{"formula": "O-site Cl dopant in low-density a-InGaZnO4 (4.75 g/cc)", "case": "where the host O had bonds of 1.80 Å to Ga and 1.91 and 2.10 Å to Zn, Fermi level at the bottom of the conduction band, with respect to 1/2 Cl2 and 1/2 O2", "xc": "DFT-r2SCAN", "remark": "a learned potential made the glass; not checked against measurements; one site in one model; in a larger cell the conduction band may take its electrons", "formation energy in charge state -1 [eV]": 2.07}
{"formula": "4H-silicon carbide", "case": "H_i defect, total spin moment of 0 μB in the +1 charge state and 1 μB in the 0 charge state", "xc": "DD-r2SCAN", "remark": "one charge is never the lowest (negative U); one vibration describes it poorly; from an extrapolated curve; such barriers missed their lab check, and real ones can be far lower", "ΔE_b for electron capture, q = +1 (classical, from potential energy curves along the configuration coordinate) [eV]": 0.13, "Marcus barrier height for electron trapping at the defect with charge +1 [eV]": 0.14, "hole capture barrier from Marcus theory (initial charge state 0) [eV]": 0.01}
{"formula": "bare W(110)", "case": "Mo(CO)6 adsorbed on a full inhibitor layer of butyl(dimethylamino)dimethylsilane (bound by SiMe2(nBu)(NMe2) → SiC8H20N* + ½ H2; 2.0 per nm²), less one molecule per cell,, 1.48 nm² cell, gas at 10 Pa", "xc": "transition-state theory on rev-vdW-DF2//r2SCAN+rVV10", "remark": "not checked against measurements; its electronic state is in doubt; with estimated vibrations", "log10(θ) at adsorption-desorption equilibrium for the intact molecule, 250 °C, reactions ignored": -8.6}
{"formula": "amorphous WO3 surface bearing 4.1 OH groups per square nanometer, a model of the native oxide on W metal", "case": "reaction O-H* + HfCl4 → O-HfCl3* + HCl at a full inhibitor layer of (dimethylamino)trimethylsilane (bound by SiMe3(NMe2) + H* → SiC3H9* + C2H7N; 2.7 per nm²), less one molecule per cell,, A = 1.46 nm² per cell", "xc": "ωB97M-V//r2SCAN+rVV10", "remark": "not checked against measurements; from a constrained structure, not a true saddle; one patch of a glass that a learned potential made", "transition-state level, with the zero of energy at the separated reactants [eV]": 0.68, "energy barrier with respect to the adsorbed state [eV]": 1.95, "shift of the transition-state energy by the inhibitor, inhibited less uninhibited surface, each at its best site [eV]": 1.39}
{"formula": "beta-silicon nitride", "sg": "#176", "case": "In_Si defect", "xc": "DFT-HSE06", "remark": "a lower state may be missing; not checked against measurements", "luminescence band width at room temperature for capture of an electron by the defect with charge 0 [eV]": 0.67}
{"formula": "NbRuP", "sg": "#62", "case": "DFT-r2SCAN optimised structure, b_0 < a_0 < c_0", "xc": "DFT-PBEsol", "ballistic conductance per unit area across the (111) plane [×10¹⁵ S/m²]": 0.210}
{"formula": "clean Cu(110) surface after uptake of 8.4 O atoms/nm²", "case": "removal of one surface atom as CuO(g), surface area of 0.72 nm² per cell", "xc": "rev-vdW-DF2//r2SCAN+rVV10", "remark": "not checked against measurements; a rebuilt layer, which a real surface needn't reach; an upper bound", "energy of removal at the most favourable site found, using surface ligands where any are needed [eV]": 5.12}
{"formula": "clean (0001) facet of Ru", "case": "tricarbonyl(trimethylenemethane)ruthenium adsorbed on a full inhibitor layer of hexanethiol (bound by HexSH → C6H13S* + ½ H2; 5.7 per nm²), less one molecule per cell,, A = 1.57 nm² per cell", "xc": "transition-state theory on rev-vdW-DF2//r2SCAN+rVV10", "remark": "not checked against measurements; with estimated vibrations", "log10(k_des/s⁻¹) for molecular desorption at 150 °C": 12.9}
{"formula": "V_O + S near the interface of a-Al2O3 on a-InGaZnO4", "case": "6.4 Å into the a-InGaZnO4 from interface 1", "xc": "DFT-r2SCAN", "remark": "one site in one model; a metastable level in HSE06; the glass itself may hold the carrier; its depth differs with its charge; the same calculation in HSE06 missed its lab check", "(+1/0) charge transition level above the a-InGaZnO4 VBM [eV]": 0.38}
{"formula": "reactant-complex minimum on the gas-phase potential energy surface for WCl5 + Si(NH2)4 → W(NH2)Cl4 + SiCl(NH2)3", "case": "doublet; second reactant: a molecular model of an amino group; surface modeled: silicon nitride", "xc": "ωB97X-D3(BJ)", "relative entropy at 298 K and 1 bar (vs. separated reactants) [J/(mol K)]": -171.1, "Hirshfeld charge of the first reactant fragment [e]": -0.22, "fragment spin population of reactant 1": 0.98}
{"formula": "SiH3SiH2* → SiH3* + SiH2* on Si-terminated PtSi(011) (lattice parameters b < a < c)", "xc": "harmonic transition-state theory on rev-vdW-DF2", "remark": "this method missed its lab check on barriers", "log10 of the forward rate coefficient in s⁻¹ at 200 °C": 5.1, "log10 of the forward rate coefficient in s⁻¹ at 300 °C": 6.4, "log10 of the forward rate coefficient in s⁻¹ at 400 °C": 7.4, "log10 k_b (s⁻¹ per site, unit coverages) at 300 °C": 3.0}
{"formula": "interstitial O in a stack of monoclinic ZrO2(010) between TiN(001) electrodes with 5.5 extra O per nm²", "case": "2.5 angstrom from the electrode's outer atomic plane at interface no. 1, 9.2×10¹³ per square centimetre", "xc": "DFT-r2SCAN", "remark": "one site in one model; only its sign was checked against measurements", "change in electron barrier height, ΔΦ_B,n (positive = higher EWF) [eV]": 0.18}
{"formula": "gas-phase dissociative ionization e⁻ + ZrCl4(OMe2) → ZrCl3(OMe2) + Cl⁺ + 2 e⁻", "xc": "B2GP-PLYP-D3(BJ)//ωB97X-D3(BJ)", "remark": "not checked against measurements", "reaction threshold energy from thermochemistry at 0 K [eV]": 17.67}
{"formula": "undercoordinated Si atom with three O neighbours near the interface in model 3 of SiO2 on Si(001)", "case": "3.6 Å into the amorphous SiO2 from interface 2, total charge 0, reaction: Si• + NH3 → Si-NH2 + H", "xc": "RPBE", "remark": "one path at one site in one model; the bonds that change differ from those named; not checked against measurements", "transition-state energy relative to the isolated neutral dangling bond and gas-phase NH3 [eV]": 0.60}
{"formula": "the gas-phase dissociative ionization e⁻ + InMe(AsH3) → In(AsH3)⁺ + CH3 + 2 e⁻", "xc": "PBE0-D3(BJ)//ωB97X-D3(BJ)", "remark": "not checked against measurements", "reaction threshold energy from thermochemistry at 0 K [eV]": 7.45}
{"formula": "perovskite SrHfO3 with 1 Hf replaced by Nb and 1 O by N in a supercell of 8 formula units", "case": "most stable configuration found, fully relaxed, P1 symmetry, pseudocubic a ≤ b ≤ c", "xc": "DFT (LDA)", "remark": "not checked against measurements", "a-axis length [Å]": 4.017, "unit-cell edge length b [Å]": 4.026, "c lattice parameter [Å]": 4.053, "formula-unit volume [Å3]": 65.53, "mean angle subtended at a shared anion by adjacent octahedral cations [deg]": 156.3, "maximum deviation from 90° of the angles between lattice vectors [deg]": 0.3}